Simulation summary

compound; space group; functional; remark; E_f [eV atom⁻¹]
MoW3S4Se4; P1; HSE06+D3(BJ); -; -0.85
SrVO2; R-3m, no. 166; r²SCAN; not the ground state; -2.48
TiTaGaC; P-3m1, no. 164; MACE-MPA-0 (machine-learned potential); -; -0.68
Rh3CoGa2; P2/m, no. 10; HSE06; -; -0.81
SrScInSnO6; R3, no. 146; PBEsol; -; -2.42
Sr5MgSeS5; Cm, no. 8; PBEsol+D3(BJ); doubtful: it includes the strain energy of another functional's geometry; -2.13
SrAgIn; C2/m; AM05; doubtful: it includes the strain energy of another functional's geometry; -0.35
ScLaPt2Al2; P-3m1; SevenNet-l3i5 (machine-learned potential); -; -1.06
As2ZrO5; Cmc2_1, no. 36; PBEsol; -; -1.99
Nb4Se3S5; Cm; HSE06+D3(BJ); -; -1.11
Al5As3Se3; Pmm2; LDA; -; -0.65
TaAlRu3; Cmcm, no. 63; r²SCAN; -; -0.47
ScPdNiGa; F-43m, no. 216; PBEsol; -; -0.71
Au2Ga2Sn; P-3m1, no. 164; SCAN+rVV10; -; -0.22
IrRh2Al3; Cmmm, no. 65; LDA; doubtful: it includes the strain energy of another functional's geometry; -1.05
MgHgO2; C2/c; r²SCAN; -; -1.64
CoCu8; I4/mmm, no. 139; HSE06; -; 0.00
Ti2PtIn; P4/mmm, no. 123; AM05; -; -0.51
β-CuAlO2; -; LDA; doubtful: it includes the strain energy of another functional's geometry; -2.18
AuCu2VSe4; P-42m, no. 111; TM; -; -0.32
Zr3Ga; P6_3/mmc, no. 194; TPSS; -; -0.34
ScPtBi; F-43m; r²SCAN; -; -1.07
beta-NaFeO2-type MgSiN2; -; PBEsol; -; -1.28
RbSiH2; C2, no. 5; r²SCAN; -; -0.17
Na2LiCe3S6; C2/m; PET-OMat-S (machine-learned potential); -; -1.75
RbScO2; P4/nmm; LDA; -; -3.01
InSBr; P3m1, no. 156; LDA; doubtful: it includes the strain energy of another functional's geometry; -0.88
ZrTi2SSe5; Cm, no. 8; LAK; doubtful: it includes the strain energy of another functional's geometry; -1.33
Mo2RhNi; Pmmm, no. 47; LDA; doubtful: it includes the strain energy of another functional's geometry; -0.10
Sc8Si3C3; C2, no. 5; LDA; doubtful: it includes the strain energy of another functional's geometry; -0.52
MgZn3Zr4Bi4; I4mm, no. 107; PET-OMAD-S (machine-learned potential); -; -0.30
H3OBr; R3m, no. 160; LDA; doubtful: it relaxed to a cell whose proportions differ from the given one's by over 8%; -1.08